Computed values

compound & symmetry & system & method & remark & result \\
\hline
a single Cu adatom at an A step (with a square microfacet), with W in every second site of its edge, of Cu(111) & - & - & transition-state theory on r2SCAN+rVV10 with PBEsol's prefactor & this method missed its lab check on barriers; the slab's magnetism may be an artefact; the added element's arrangement is assumed & Γ$_{edge}$ per path for hops along the step foot at 25 °C 1.5e+06 s⁻¹; Γ$_{edge}$ per path for hops along the step foot at 100 °C 3e+07 s⁻¹; Γ$_{edge}$ per path for hops along the step foot at 250 °C 8.8e+08 s⁻¹; Γ$_{edge}$ per path for hops along the step foot at 400 °C 5.8e+09 s⁻¹ \\
the reaction Al(CH3CH(CH2)CH3)(CH3CH(CH3)O)* → Al(CH3CH(CH2)CH3)* + CH3CH(CH3)O* on Al-terminated γ-TiAl(110) & - & - & r2SCAN+rVV10//rev-vdW-DF2 & this method puts whole depositions too far uphill; the slab's lower magnetic state isn't used & ΔE of reaction with adsorbates at infinite separation 0.23 eV \\
gas-phase DEA channel Ru(CO)(NH$_3$) + e⁻ → Ru(CO)⁻ + NH$_3$ & - & - & PBE0-D3(BJ)//ωB97X-D3(BJ) & not checked against measurements & thermodynamic threshold (T = 0 K) 0.19 eV \\
Zn$_2$SiO$_4$ in non-crystalline form & - & reaction Si-O + H2O → Si-OH + H-O of one molecule with one Si-O bond, reaction at Si in 4-fold O coordination, cleaving a representative 1.66 Å bond to O that is linked to 2 Si and 1 Zn at 120° and 121° to the cleaved bond & rev-vdW-DF2 on r2SCAN+rVV10 geometries & the same calculation in r2SCAN+rVV10 missed its lab check on reaction energies; a learned potential made the glass; other bonds change too; the search is unsure in glasses with a metal; includes a lasting rearrangement of the glass & energy change on reaction, starting from the free gas and the gas-free glass (negative when favoured) 0.74 eV \\
the reaction cyclo[C(CH)CHCHCHCH]* → cyclo[C(C)CHCHCHCH]* + H* on Rh(111) & - & - & harmonic transition-state theory on rev-vdW-DF2 & this method missed its lab check on barriers & log10 of the forward rate constant in s⁻¹ at 200 °C 8.2; log10 of the forward rate constant in s⁻¹ at 300 °C 9.1; log10 of the forward rate constant in s⁻¹ at 400 °C 9.7; base-10 logarithm of the per-site reverse rate constant in s⁻¹ at 300 °C and unit coverages 8.1 \\
InGaZnO$_4$ (amorphous, low density, 5.53 g/cm³) & - & O atom (bonded to 1 In and 2 Zn; 3.29 Å from the defect) at an O vacancy (charge 0; the missing O was bonded to 2 Ga and 2 Zn; nearest metals Ga at 1.2 Å, Zn at 1.8 Å, Zn at 1.9 Å, Ga at 2.6 Å and Ga at 2.9 Å) & r²SCAN & such values missed their lab check; a learned potential made the glass & oxygen-17 quadrupolar coupling C_Q 4.90 MHz; quadrupolar asymmetry 0.88 \\
pair of neutral Li and Cd atoms in vacuum & - & lowest electronic state found, head-on collision, vs. center-of-mass energy & scalar-relativistic r2SCAN & not checked against measurements & minimum internuclear distance at a collision energy of 1000 eV 0.328 Å; minimum internuclear distance at a collision energy of 3000 eV 0.1952 Å \\
α-cristobalite SiO$_2$(101) surface with a single-silanol density of 4.9 nm⁻² & - & reaction Ru(chd)(CO)3 → Ru(chd)(CO)2* + CO (neutral ligand's displacement; chd = 1,3-cyclohexadiene), A = 1.63 nm² per surface cell & r2SCAN+rVV10 & - & Ru-O internuclear distance across the new bond in the optimized product structure 2.35 Å \\
wurtzite AlN with Mg on 25% of the cation sites and Ge on 25% of the cation sites & - & stress-free, one quasi-random Al24Mg12Ge12N48 cell & HSE06 & - & low-frequency dielectric constant for E ⊥ c, clamped cell 8.40; ε$_{zz}$ (static, z ∥ c) at constant strain 9.53 \\
4H-SiC & P6$_3$mc & Ti$_\text{Si}$–N$_\text{i}$, 4H polytype, charge -1, Cs symmetry, local vibrational mode: the highest of 4, an asymmetric C-N-Si stretch & r²SCAN & - & harmonic vibrational frequency 1425 cm-1; ν̃_harm (¹⁴N → ¹⁵N at the defect's N) 1395 cm-1; harmonic frequency with ¹³C replacing one ¹²C atom 1.38 Å from the defect's N 1408 cm-1 \\
a 5-atom Mn cluster on monolayer MoS2 & - & unreacted with the surface & PBEsol & the same calculation in r2SCAN+rVV10 missed its lab check & energy of the heaped or upright form less the flat-lying form -0.92 eV \\
hydrated C$_2$F$_3$O$_2$⁻ ion in solution & - & singlet; ligand, in any protonation state: trifluoroacetate & ωB97M-V/SMD//B3LYP-D4 with no outer waters & - & IAO partial charge of the most negatively charged donor atom -0.73 e \\
I & Immm & crystal structure from r²SCAN, cell edges a, b, c in order of increasing length & r2SCAN + Boltzmann transport with a constant relaxation time & this method missed its lab check on Hall coefficients for a constant mean free path; without dispersion, so weakly bound layers or chains may lie too far apart; the lattice has imaginary phonons at 295 K in one or more functionals; a component's sign depends on the scattering that is assumed; so anisotropic that a polycrystal's value can lie far from the mean; numerically unsure, as it hardly conducts in one direction & low-field Hall coefficient R$_0$ for H ∥ a at T = 295 K 6.47 ×10⁻¹⁰ m³/C; low-field Hall coefficient R$_0$ for H ∥ b at T = 295 K -0.396 ×10⁻¹⁰ m³/C; weak-field ordinary Hall constant at 295 K for a c-axis field (positive if hole-like) 0.759 ×10⁻¹⁰ m³/C; low-field ordinary Hall constant at 295 K, averaged over field directions (positive if hole-like) 2.28 ×10⁻¹⁰ m³/C \\
amorphous Al$_2$O$_3$ film surface with an areal OH density of 7.2/nm² & - & bis(tert-butylimido)bis(dimethylamido)molybdenum adsorbed on a full inhibitor layer of (dimethylamino)trimethylsilane (bound by SiMe3(NMe2) + H* → SiC3H9* + C2H7N; 2.7 per nm²), less one molecule per cell,, A = 1.11 nm² per cell & transition-state theory on HSE06-D3(BJ)//r2SCAN+rVV10 & not checked against measurements; crowded by its periodic images; one patch of a glass that a learned potential made; the slab has a lower form; with estimated vibrations & molecular desorption activation energy from the local Arrhenius slope at 250 °C 1.11 eV; log10(k$_{des}$/s⁻¹) for molecular desorption at 150 °C 6.5; log10(k$_{des}$/s⁻¹) for molecular desorption at 250 °C 9.0; log10(k$_{des}$/s⁻¹) for molecular desorption at 350 °C 10.7 \\
freestanding HfO$_2$ thin film with (111) surfaces and 5 cation layers derived from the cubic P$\bar{4}$3m structure & - & with 2 NH in place of 2 O per face in a 44 Å² surface unit cell & r2SCAN on r2SCAN+rVV10 geometries & not checked against measurements; the film left that phase as it relaxed, and what it became depends on the search & area-normalized excess energy ΔE/2A (average of both faces, relative to the crystal and free NH$_3$ and H$_2$O at 0 K) 1.865 J m⁻²; relative energy (references: monoclinic P21/c bulk, free NH$_3$ and free H$_2$O, 0 K) 693.2 meV per cation \\
gaseous CHF2CF2CHF2 & - & name: 1,1,2,2,3,3-hexafluoropropane & B2GP-PLYP-D3(BJ)//ωB97X-D3(BJ) & - & IE_v 12.64 eV; IP_ad 11.55 eV \\
zinc-blende AlAs & F-43m & W on Al's site & r2SCAN with HSE06 band edges & - & upper limit of the stable charge-state range 1 e \\
gaseous CHF2CF2CHF2⁻ & - & doublet, in loosely held pieces, anion of: 1,1,2,2,3,3-hexafluoropropane & ωB97X-D3(BJ) & the ion is at best metastable & lowest Hirshfeld (stockholder) charge at any one fluorine centre -0.61 e; maximum F partial atomic charge (Hirshfeld) -0.10 e; minimum F atomic spin population (Hirshfeld) 0.01; max. Hirshfeld spin on any one F atom 0.12 \\
perovskite BaTiO3 with 1 Mg for Ba in 8 formula units & - & stress-free, space group P4mm, pseudocubic axes a ≤ b ≤ c & LDA & the same calculation in r2SCAN+rVV10 missed its lab check; the cell is polar, so this may be a frozen ferroelectric's response & soft-mode wavenumber along a 99 cm-1; soft-mode frequency ω$_s$ in the b direction 99 cm-1; soft phonon frequency for polarization along c 163 cm-1; soft-mode dielectric strength normalised to the sum over all polar phonons (E ∥ a) 0.19; soft-mode share of the b-axis lattice permittivity 0.19; c-axis soft-mode contribution normalized to the c-axis ionic dielectric constant 0.14 \\
zincblende GeSi & - & Ni$_\text{Si}$, ordered structure, neutral charge state & PBEsol & rough, as its electronic state depends on the k-points; the force constants are rough; sensitive to a small gap between the defect's levels & force constant k of the Ni–Ge stretch (4 nearest Ge atoms) 6.7 eV/Å² \\
P21/c monoclinic phase of ZrO$_2$ with Cr dopants at 6.25% of cation sites and charge-neutralizing O vacancies at 1.56% of sites & - & no applied stress, one SQS realization with cell contents Zr$_{30}$Cr$_2$O$_{63}$ & r2SCAN+rVV10 & not checked against measurements & smallest of the three pseudocubic lattice parameters 5.130 Å; median of the three pseudocubic lattice parameters 5.188 Å; largest of the three pseudocubic cell lengths 5.315 Å \\
the aqueous conversion of [Pb(HPO4)(H2O)3] (distorted pyramidal, with the ion at the apex, singlet, ligand bound by 1 phosphoryl O, protonated at phosphoryl O) to [Pb(HPO4)(H2O)2] (trigonal pyramidal, singlet, ligand bound by 1 phosphoryl O, protonated at phosphoryl O) & - & balanced by liquid water; ligand, in any protonation state: phosphate & r2SCAN-D4/SMD//B3LYP-D4 with no outer waters & not checked against measurements & standard Gibbs free energy change at 25 °C -2.8 kJ mol⁻¹ \\
beta-Si$_3$N$_4$ & P6$_3$/m & Ge$_\text{Si}$–V$_\text{N}$, at the N site with 3 Si neighbors (average distance 1.74 Å), spin moment 1 μB in the -2 charge state and 0 μB in the -3 charge state, with the -3 charge state in a metastable structure & HSE06 & such values missed their lab check & E(q = -2, R$_{eq}$ of q = -3) − E(q = -2, R$_{eq}$ of q = -2) 1.06 eV; Huang–Rhys factor S for relaxation in charge state -2 from the geometry of charge state -3 24; ħω_eff, charge state q = -2, along the -2/-3 configuration coordinate 38 meV; E(q = -3, R$_{eq}$ of q = -2) − E(q = -3, R$_{eq}$ of q = -3) 0.97 eV; Huang–Rhys factor S for relaxation in charge state -3 from the geometry of charge state -2 24; ħω_eff, charge state q = -3, along the -2/-3 configuration coordinate 34 meV \\
amorphous In-Ga-Zn-O (In:Ga:Zn = 2:1:1) & - & Zn atom (bonded to 4 O; 2.76 Å from the defect) at an O vacancy (charge 0; the missing O was bonded to 1 Ga and 2 Zn; nearest metals Ga at 1.6 Å, Zn at 1.6 Å, Zn at 2.8 Å, Zn at 3.0 Å and Zn at 3.3 Å) & r²SCAN & not checked against measurements; a learned potential made the glass; with the core hole its sign may differ & Zn 1s binding energy shift in the initial-state approximation, relative to the Zn mean in the pristine film -0.03 eV; defect-induced initial-state shift in the Zn 1s binding energy of the same atom -0.04 eV \\
first transition state in the aqueous cleavage of the P-O bond of PO(OH)2-OPO(OH)2 (a cluster model of phosphosilicate glass) by F⁻ & - & 3 further explicit waters, etchant at 1 mol/L, associative path; at this point: P-F forms and H transfer & B3LYP-D4/C-PCM & - & internuclear distance of the scissile P–O bond to the leaving group 1.684 Å; unsigned wavenumber of the imaginary mode 178 cm-1; interatomic distance r(P-F) for the developing bond 1.996 Å; attack angle relative to the bond to the leaving group 168 degrees \\
the aqueous conversion of [HfCl5(H2O)]⁻ (octahedral, singlet) to [HfCl5(H2O)2]⁻ (pentagonal bipyramidal, singlet) & - & balanced by liquid water & r2SCAN-D4/SMD//B3LYP-D4 with no outer waters & not checked against measurements & standard Gibbs free energy change at 25 °C 24.3 kJ mol⁻¹ \\
gas-phase ion-pair formation e⁻ + Zr(SMe)4 → Zr(SMe)3⁺ (rearranged) + SMe⁻ + e⁻ & - & - & r2SCAN-D4//ωB97X-D3(BJ) & not checked against measurements & thermodynamic threshold (T = 0 K) 8.12 eV \\
R-type 2L-BN in a sliding-induced stacking transition from Ab Bc to Ab Ca & - & biaxially strained by +2%, stacking written from the bottom layer up, anion sites capitalized & r2SCAN+rVV10 & not checked against measurements & E$_{DW}$ (shear wall, FK model) 0.761 eV/nm; line energy of a tensile domain wall in the Frenkel-Kontorova model 1.174 eV/nm; tensile domain wall width (Frenkel-Kontorova model) 10.15 nm \\
an isolated pair of neutral F and Re atoms & - & lowest electronic state found & scalar-relativistic r2SCAN & - & energy spacing of the two most stable electronic configurations identified at an interatomic distance of 1.4 Å 0.04 eV; energy spacing of the two most stable electronic configurations identified at an interatomic distance of 1.5 Å 0.53 eV; energy spacing of the two most stable electronic configurations identified at an interatomic distance of 1.6 Å 0.68 eV \\
gas-phase formation of Nb(CH$_3$O)F$_4$ and HF from NbF$_5$ and CH$_3$OH by protonolysis & - & - & PBE0-D3(BJ)//ωB97X-D3(BJ) & the same calculation in ωB97M-V missed its lab check on activation energies; the saddle lies below the separated products & H(TS) − H(separated reactants) at 298 K on the singlet (S = 0) surface -3.3 kJ mol⁻¹ \\
bare W(110) surface & - & intact adsorbed SiMe3(NHSiMe3), coverage 0.88 × 10¹⁴ cm⁻² & r2SCAN on r2SCAN+rVV10 geometries & at best metastable, as a reacted form is lower & work function Φ of the adsorbate/substrate system 3.41 eV \\
P42/nmc-phase HfO$_2$ with 6.25% Gd and 3.12% Si cation substitution, compensated by vacancies on 1.56% of the O sites & - & no applied stress, one SQS realization with cell contents Hf$_{29}$Gd$_2$SiO$_{63}$ & HSE06 on r2SCAN+rVV10 geometries & not checked against measurements; the tetragonal cell is distorted, and is tetragonal only on average; 4f levels left out & computed E$_{gap}$ (counting any defect levels) 6.00 eV \\